Computed values

crystal; system; functional; remark; result
gas-phase ion-pair dissociation e⁻ + SiF2ClI → SiF2I⁺ + Cl⁻ + e⁻; -; B2GP-PLYP-D3(BJ)//ωB97X-D3(BJ); not checked against measurements; thermochemical onset at 0 K 9.27 eV
(0001) surface of β-Si3N4 with NH2 and NH coverages of 6.0 and 6.0 nm⁻²; "Cl atom (in Cl2H2NZr; bonded to Zr; accepting an H bond from N; Cl-Zr 2.52 Å) of the adsorbed product of the step N-ZrCl3* + NH3 → N-ZrCl2(NH2)* + HCl (earlier: ZrCl4 binds at N-H and loses Cl as HCl), coverage 0.67 × 10¹⁴ cm⁻²"; HSE06 ΔSCF on r2SCAN+rVV10 geometries; "not checked against measurements; the product may have lower forms"; ΔE_B(Cl 2p3/2) relative to Zr-bonded Cl in ZrCl4 gas -4.14 eV
H interstitial in amorphous In2O3; mean across sites; HSE06 (relaxed in HSE06) + transition-state theory with r2SCAN prefactors; "a learned potential made the glass; not checked against measurements"; "log₁₀ Γ (Γ in s⁻¹), minimum-barrier O-to-O proton hop, charge +1, T = 100 °C 6.5; log₁₀ Γ (Γ in s⁻¹), minimum-barrier O-to-O proton hop, charge +1, T = 250 °C 8.3; log₁₀ Γ (Γ in s⁻¹), minimum-barrier O-to-O proton hop, charge +1, T = 400 °C 9.3"
isolated Mo adatom on Ru(0001) at an A step (square microfacet); -; GGA-PBEsol; -; E(step foot) − E(terrace) -1.183 eV
Si0.5Ge0.5(100)-(2×1) surface, each dimer atom capped by one H; etch step (*Ge)2(*GeH)SiH + Cl2(g) → (*Ge)2SiHCl + *GeHCl (Cl2 breaking the Si-Ge dimer bond), Si site with initial d(Si–H) = 1.49 Å and d(Si–Ge) = 2.38, 2.39, 2.44 Å, 1.22 nm² supercell; transition-state theory on RPBE//r2SCAN+rVV10; "r2SCAN+rVV10 missed its lab check on barriers; a lower path may exist; one random arrangement of the alloy"; "log10 of the rate per vacant site in s⁻¹ for barrier crossing from the gas phase, 1 Torr and 25 °C -5.4; log10 of the rate per vacant site in s⁻¹ for barrier crossing from the gas phase, 1 Torr and 250 °C -1.8; log10 of the rate per vacant site in s⁻¹ for barrier crossing from the gas phase, 1 Torr and 600 °C 0.3"
clean c-TaN(100) substrate, distorted, after AsH3 adsorption; coverage 0.65 per nm², reacted: split into AsH2 (on Ta) and H (on Ta), 1 As-H bond opened; vdW-DF2; "the same calculation in r2SCAN+rVV10 missed its lab check; the thin slab distorts; the surface is metastable, as it has a lower form; other products may be lower"; reactive adsorption energy relative to the gas-phase molecule (negative = exothermic) -1.69 eV
gaseous CrOBr2⁻; quartet, anion of: dibromooxochromium; ωB97X-D3(BJ); -; "harmonic wave number ν̃ of vibration 1 of 6 in order of increasing energy 69 cm⁻¹; harmonic wave number ν̃ of vibration 2 of 6 in order of increasing energy 96 cm⁻¹; harmonic wave number ν̃ of vibration 3 of 6 in order of increasing energy 169 cm⁻¹; harmonic wave number ν̃ of vibration 4 of 6 in order of increasing energy 222 cm⁻¹; harmonic wave number ν̃ of vibration 5 of 6 in order of increasing energy 339 cm⁻¹; harmonic wave number ν̃ of vibration 6 of 6 in order of increasing energy 1002 cm⁻¹"
polar orthorhombic (Pca21) Hf0.5Zr0.5O2; -3% biaxially strained (111) film, disorder represented by a single Hf16Zr16O64 SQS, concerted polarization flip via Pbcm as the oxygens pass between cations from one side of their plane to the other; r2SCAN+rVV10; "this method missed its lab check; real films switch at far lower fields"; "intrinsic coercive field from the maximum slope of the switching path, forward 15.9 MV/cm; intrinsic coercive field for backward switching, from the steepest slope of the energy path 15.6 MV/cm"
*AlH2F → *AlH2 + *F over W(110); -; optB88-vdW//rev-vdW-DF2; this method puts whole depositions too far uphill; reaction energy relative to isolated adsorbed species, without coadsorbate interactions 0.97 eV
H_O (one H on an O site) in amorphous In-Ga-Zn oxide with In:Ga:Zn = 2:3:1; E_F − E_CBM = 0, vs. ½O2 and ½H2; HISS; "a learned potential made the glass; not checked against measurements"; formation energy spread (1σ) over sites at charge +1 0.48 eV
H-covered Ge(111) with one adatom bound to each topmost Ge; etch step (*Ge)SiHF2 + HCl(g) → *GeH + SiHClF2(g) (HCl breaking the last Si-Ge back bond), A_cell = 1.25 nm²; HSE06-D3(BJ)//r2SCAN+rVV10; r2SCAN+rVV10 missed its lab check on barriers; "activation energy from the adsorbed state 1.39 eV; barrier height relative to the separated reactants 1.16 eV; reverse activation energy relative to the adsorbed products 1.96 eV"
yttrium- and titanium-doped Pca2_1 Hf0.5Zr0.5O2 with the two dopants on 12.5% and 6.25% of the cation sites respectively and 3.12% of the O sites vacant for charge compensation; at zero stress, single quasirandom Hf13Zr13Y4Ti2O62 supercell without domain walls, tensor axes: 1 long axis, 3 along P (P = 0 in fluorite); r2SCAN meta-GGA; not checked against measurements; "elastic stiffness coefficient c44 (Voigt notation) 72 GPa; elastic stiffness coefficient c55 (Voigt notation) 64 GPa; elastic stiffness coefficient c66 (Voigt notation) 84 GPa"